We ran r2SCAN on a neutral Ga antisite on the In site (GaIn) in indium gallium aluminum antimonide In2GaAl3Sb6 (#25) (48-site supercell, all Δμ = 0 relative to the elemental phases) and found that its energy of formation is 0.02 eV.

When the (100) face of BiCa2CdSb (#36) (9.3 Å slab) is calculated with r2SCAN, the surface energy per unit area is 0.78 J/m2.